First-principles data

Crystal, Symmetry, Functional, r2SCAN electronic dielectric constant
cubic Li3Bi, Fm-3m, DFT (r2SCAN), 10.60
LiBiP2O7, C2, DFT (r2SCAN), 3.33
Cs₂HgSnTe₄, No. 121, DFT (r2SCAN), 6.86
CaGeF6, R-3, DFT (r2SCAN), 1.97
BiAlSe3, Ama2, DFT (r2SCAN), 7.57
lithium orthogermanate (Li₄GeO₄), No. 63, DFT (r2SCAN), 2.80
Li₂ZnTiO₄, No. 82, DFT (r2SCAN), 3.43
Tl₂AgSbSe₄, No. 121, DFT (r2SCAN), 9.58
Li₄NF, No. 125, DFT (r2SCAN), 3.54
Li₃TlO₂, No. 166, DFT (r2SCAN), 5.38
phosphorus(V) oxide (P₂O₅), No. 199, DFT (r2SCAN), 2.02
RaAgSeF, No. 67, DFT (r2SCAN), 4.63
NaAlSiS₄, No. 82, DFT (r2SCAN), 3.97
SrLuCuSe₃, No. 63, DFT (r2SCAN), 6.75
SrGaO(BO₃), No. 146, DFT (r2SCAN), 3.19
ThOsO₄F₄, No. 216, DFT (r2SCAN), 1.91